First-principles data

- Pr2NiScO6 (space group P21/c): DFT-r2SCAN formation enthalpy -3.08 eV/atom
- Rb7Fe2F11 (space group Cmmm): r2SCAN+U formation enthalpy -2.80 eV/atom
- Nb2O7Ti (space group C2/m): DFT-r2SCAN formation enthalpy -3.00 eV/atom
- CMnNi3 (space group Pm-3m): DFT-r2SCAN formation enthalpy -0.03 eV/atom
- Ag4F4K (space group Cmmm): DFT-PBE formation enthalpy -1.26 eV/atom
- As3CsZn4 (space group P4/mmm): DFT-r2SCAN formation enthalpy -0.41 eV/atom
- Ag3Al14Ca2 (space group R3m): DFT-r2SCAN formation enthalpy -0.10 eV/atom
- Lu7Ru2Te2 (space group Imm2), without spin polarization: DFT-r2SCAN formation enthalpy -0.76 eV/atom
- FeMnO4Si (space group Pnma): r2SCAN+U formation enthalpy -2.36 eV/atom
- Cl6MoNb (space group P1): r2SCAN+U+rVV10 formation enthalpy -1.36 eV/atom
- PbS3Zr (space group Pnma): DFT-r2SCAN formation enthalpy -1.36 eV/atom
- As2Ca2MgMn2O2 (space group I4/mmm): DFT-r2SCAN formation enthalpy -1.84 eV/atom
- Cd3I3P (space group Pm): r2SCAN+rVV10 formation enthalpy -0.50 eV/atom
- V5Be2B4 (space group Immm): DFT-r2SCAN formation enthalpy -0.62 eV/atom
- INO3 (space group P-1): r2SCAN+D4 formation enthalpy -0.10 eV/atom
- Ge2IrTm (space group Immm): DFT-r2SCAN formation enthalpy -0.85 eV/atom